Q: What does one-shot HSE06 on r2SCAN+rVV10 orbitals and geometries give for a free-standing HfO$_2$ slab (parent phase: polar orthorhombic Pca21, orientation: (101), cation layers: 6) (P$_s$ along c, 1×2 surface mesh, O²⁻ added to and removed from the positive and negative faces respectively, 1 each per 73 Å² cell) (remark: not checked against measurements; the k-mesh can miss a band edge)?
A: The electron affinity (from the bulk band edge, polarization's positive face) is 1.61 eV and the electron affinity (from the bulk band edge, polarization's negative face) is 1.34 eV.

Q: What does one-shot HSE06 on r2SCAN+rVV10 orbitals and geometries give for a free-standing Hf$_{0.5}$Zr$_{0.5}$O$_2$ slab (parent phase: polar orthorhombic Pca21, orientation: (111), cation layers: 5) (P ∥ c, alternating Hf/Zr planes, 1 H$_2$O(ads)/45 Å² on each face) (remark: not checked against measurements; sensitive to the arrangement of H; the k-mesh can miss a band edge)?
A: The electron affinity (from the bulk band edge, polarization's positive face) is 1.38 eV and the electron affinity (from the bulk band edge, polarization's negative face) is 3.12 eV.

Task: estimate the r2SCAN+rVV10 result for a freestanding (110)-oriented cubic Fm-3m ZrO$_2$ thin film with a thickness of 12 cation layers (bare surfaces, constrained to its original symmetry) (remark: not checked against measurements; keeps its phase only while its symmetry is held; the k-mesh can miss a band edge).
Answer: electron affinity (from the bulk band edge, mean of both faces) 1.75 eV

Task: estimate the r2SCAN+rVV10 result for a free-standing (100) film of 8 cation layers cut from anatase (I41/amd) TiO2 (2×1 cell, with 10 H2O taken up on each face per 72 Å² cell) (remark: not checked against measurements; some molecules are loosely bound and turn easily; sensitive to the arrangement of H; the k-mesh can miss a band edge).
Answer: electron affinity (from the bulk band edge, mean of both faces) 3.83 eV

Task: estimate the one-shot HSE06 on r2SCAN+rVV10 orbitals and geometries result for free-standing α-Al$_2$O$_3$ in the corundum structure (R-3c, (11-20) slab, thickness = 6 cation layers) (indices based on a 4.8 × 4.8 × 13.0 Å unit cell, bare surfaces) (remark: not checked against measurements; the k-mesh can miss a band edge).
Answer: electron affinity (from the bulk band edge, mean of both faces) 1.50 eV